Calculated properties

Formula & Space group & System & measured & Method & Remark & Result \\
\hline
ZrPtP2Br2 & Pm & - & - & SevenNet-l3i5+D3(BJ) (machine-learned potential) & doubtful: it relaxed to a cell whose proportions differ from the given one's by over 8% & atomic volume 21.6 Å3/atom \\
Pt5ZnSi & P4/mmm & - & - & MACE-MPA-0 (machine-learned potential) & without LO-TO splitting & maximum zone-center phonon frequency (no LO-TO splitting) 349 cm⁻¹ \\
cubic Rb3Bi & Fm-3m & +1.5% [111] uniaxial strain & - & DFT-LDA & - & elastic strain energy 0.923 meV/atom; uniaxial stress (tension positive) 0.425 GPa \\
LaAl2 (lanthanum dialuminide) & P6/mmm & - & LaAl2 (Fd-3m): density 4.74 g/cm³ (X-ray density) & r²SCAN & - & ρ 4.348 g/cc; mean nearest-neighbour distance 2.890 Å; cell length a 4.624 Å; lattice parameter c 3.978 Å; ⟨d_NN⟩ (Al site, 3-fold coordination) 2.670 Å \\